Simulation summary

compound & space group & system & method & remark & result \\
\hline
NbSn$_{2}$ intermetallic & Fddd & ε_[010] = +0.5%, uniaxial & DFT (LDA) & - & d$_{max}$ from Nb to its first coordination shell 2.919 Å; strain averaged over the two transverse directions -0.155 % \\
Hf$_{2}$ZrNbO$_{8}$ (hafnium zirconium niobium oxide) & Amm2 & under biaxial strain of +0.5% in the (010) plane & DFT-PBEsol & - & d$_{max}$ from Nb to its first coordination shell 2.355 Å; strain perpendicular to the (010) plane -0.401 % \\
Ti$_{2}$NbVO$_{8}$ (titanium niobium vanadium oxide) & Pmmm & under biaxial strain of -0.5% in the (001) plane & DFT-PBE & - & d$_{max}$ from Nb to its first coordination shell 2.002 Å; strain perpendicular to the (001) plane 0.206 % \\
TiNbVN$_{3}$ (titanium niobium vanadium nitride) & Imm2 & ε_[100] = -1.5%, uniaxial & DFT-PBE & - & d$_{max}$ from Nb to its first coordination shell 2.210 Å; strain averaged over the two transverse directions 0.401 % \\
R-Nb2O5 & C2/m & - & DFT-PBE & doubtful: the pseudopotential, basis or grid may have caused an error & d$_{max}$ from Nb to its first coordination shell 2.277 Å \\
Nb$_{2}$MoReS$_{8}$ (niobium molybdenum rhenium sulfide) & Pmm2 & ε_[100] = -0.8%, uniaxial & PBE+D3(BJ) & - & d$_{max}$ from Nb to its first coordination shell 2.449 Å; strain averaged over the two transverse directions 0.136 % \\
ordered Ta$_{0.5}$Nb$_{0.5}$P & Pmm2 & ε_[010] = -1%, uniaxial & DFT-PBEsol & - & d$_{max}$ from Nb to its first coordination shell 2.518 Å; strain averaged over the two transverse directions 0.334 % \\
NbZrTi$_{2}$Si$_{4}$ (niobium zirconium titanium silicide) & Pmmm & ε_[001] = +1.6%, uniaxial & DFT-PBEsol & - & d$_{max}$ from Nb to its first coordination shell 3.003 Å; strain averaged over the two transverse directions -0.666 % \\
ordered Ta$_{0.5}$Nb$_{0.5}$As & Imm2 & - & DFT-r2SCAN & - & d$_{max}$ from Nb to its first coordination shell 2.625 Å \\
K$_{3}$TaNb$_{2}$O$_{9}$ (potassium tantalum niobium oxide) & Cmmm & under biaxial strain of +0.8% in the (001) plane & DFT-PBEsol & - & d$_{max}$ from Nb to its first coordination shell 2.010 Å; strain perpendicular to the (001) plane -0.272 % \\
NbW$_{3}$Se$_{8}$ (niobium tungsten selenide) & Pmm2 & ε_[100] = +3.6%, uniaxial & PBE+D3(BJ) & - & d$_{max}$ from Nb to its first coordination shell 2.583 Å; strain averaged over the two transverse directions -0.633 % \\
TiW$_{2}$NbC$_{4}$ (titanium tungsten niobium carbide) & Pmm2 & at 5 GPa & DFT-r2SCAN & - & d$_{max}$ from Nb to its first coordination shell 2.259 Å; volume change -1.592 % \\
NbVO$_{5}$ (niobium vanadium oxide) & Cm & under biaxial strain of -1.2% in the (001) plane & DFT-PBEsol & - & d$_{max}$ from Nb to its first coordination shell 2.256 Å; strain perpendicular to the (001) plane 1.233 % \\
TaNbN2 & Imm2 & +1.6% biaxial strain in the (001) plane & DFT-PBEsol & - & d$_{max}$ from Nb to its first coordination shell 2.245 Å; strain perpendicular to the (001) plane -0.896 % \\
ordered Hf$_{0.5}$Zr$_{0.5}$NbO$_{4}$ & Pm & ε_[001] = +0.75%, uniaxial & DFT-PBEsol & - & d$_{max}$ from Nb to its first coordination shell 2.185 Å; strain averaged over the two transverse directions -0.248 % \\
HfTi2NbN4 & Pmm2 & - & DFT-PBE & - & d$_{max}$ from Nb to its first coordination shell 2.275 Å \\
Sr2Nb2O7 & Cmc21 & -0.5% biaxial strain in the (100) plane & DFT-r2SCAN & - & d$_{max}$ from Nb to its first coordination shell 2.306 Å; strain perpendicular to the (100) plane 0.289 % \\
LaLuTaNbO$_{8}$ & P2 & under biaxial strain of +2% in the (010) plane & DFT-r2SCAN & - & d$_{max}$ from Nb to its first coordination shell 1.976 Å; strain perpendicular to the (010) plane -2.161 % \\
scandium niobate & Cmmm & under biaxial strain of +2.4% in the (010) plane & DFT-PBE & - & d$_{max}$ from Nb to its first coordination shell 2.043 Å; strain perpendicular to the (010) plane -1.139 % \\
Hf$_{3}$Nb$_{3}$C$_{5}$ (hafnium niobium carbide) & Cm & under biaxial strain of -3% in the (100) plane & DFT-PBE & - & d$_{max}$ from Nb to its first coordination shell 2.293 Å; strain perpendicular to the (100) plane 1.985 % \\
NbMoV$_{2}$O$_{8}$ (niobium molybdenum vanadium oxide) & Pmmm & under biaxial strain of -1.6% in the (001) plane & DFT-PBE & - & d$_{max}$ from Nb to its first coordination shell 1.980 Å; strain perpendicular to the (001) plane 0.679 % \\
Nb2W5 & C2/m & +2% uniaxial strain along [100] & DFT-PBEsol & - & d$_{max}$ from Nb to its first coordination shell 2.822 Å; strain averaged over the two transverse directions -0.626 % \\
Nb$_{2}$MoVO$_{8}$ (niobium molybdenum vanadium oxide) & Pm & ε_[100] = +2%, uniaxial & DFT-PBEsol & - & d$_{max}$ from Nb to its first coordination shell 2.076 Å; strain averaged over the two transverse directions -0.829 % \\
Ti$_{2}$NbMoS$_{8}$ (titanium niobium molybdenum sulfide) & C2/m & under biaxial strain of +0.5% in the (100) plane & DFT-PBEsol & - & d$_{max}$ from Nb to its first coordination shell 2.446 Å; strain perpendicular to the (100) plane -0.426 % \\
Nb3MoO8 & Cmmm & -2% biaxial strain in the (100) plane & DFT-r2SCAN & - & d$_{max}$ from Nb to its first coordination shell 2.106 Å; strain perpendicular to the (100) plane 0.947 % \\
NbV intermetallic & Cmmm & under biaxial strain of -1.2% in the (010) plane & DFT-PBE & - & d$_{max}$ from Nb to its first coordination shell 3.170 Å; strain perpendicular to the (010) plane 1.452 % \\
Cs2TaNbO6 (cesium tantalum niobium oxide) & #25 & -3.6% biaxial strain parallel to (001) & DFT-r2SCAN & - & d$_{max}$ from Nb to its first coordination shell 1.947 Å; strain perpendicular to the (001) plane 4.769 % \\
TaNb7N8 & Fmm2 & -1% uniaxial strain along [001] & DFT-PBEsol & - & d$_{max}$ from Nb to its first coordination shell 2.220 Å; strain averaged over the two transverse directions 0.239 % \\
ordered Ta$_{0.5}$Nb$_{0.5}$SbO$_{5}$ & Pm & under biaxial strain of +2.4% in the (001) plane & DFT-PBEsol & - & d$_{max}$ from Nb to its first coordination shell 2.243 Å; strain perpendicular to the (001) plane -1.918 % \\
ordered NbW$_{0.5}$Mo$_{0.5}$Se$_{4}$ & Imm2 & under biaxial strain of -3% in the (010) plane & PBE+D3(BJ) & - & d$_{max}$ from Nb to its first coordination shell 2.564 Å; strain perpendicular to the (010) plane 1.202 % \\
VNbS$_{4}$ (vanadium niobium sulfide) & Cmmm & - & DFT-PBEsol & - & d$_{max}$ from Nb to its first coordination shell 2.478 Å \\
fergusonite lanthanum niobate & - & under biaxial strain of +1% in the (010) plane & DFT-PBEsol & - & d$_{max}$ from Nb to its first coordination shell 1.928 Å; strain perpendicular to the (010) plane -0.875 % \\